Computed values

- a-Al2O3/a-SiO2 interface with a nearby oxygen vacancy, 4.4 Å from interface 1 in a-Al2O3, coordinated by 3 Al: HSE06 (remark: one site in one model; a metastable level; includes a wider rearrangement of the stack; not converged with the cell's size; a lower structure may be missing; this method missed its lab check; includes rebonding) E − E_V of amorphous Al2O3 for the vertical +1 → +2 transition 1.82 eV, E_rel (q: +1 → +2, after the vertical transition) 1.92 eV, configuration coordinate displacement ΔQ for the +2/+1 transition 14.2 amu^½ Å